DFT results

Within DFT-r2SCAN, LuNiGe$_{2}$ [Immm] is found to have an elastic constant (C11) of 197 GPa, an elastic constant (C12) of 55.6 GPa, an elastic constant (C13) of 94.4 GPa, an elastic constant (C22) of 254 GPa, an elastic constant (C23) of 59.0 GPa and an elastic constant (C33) of 187 GPa.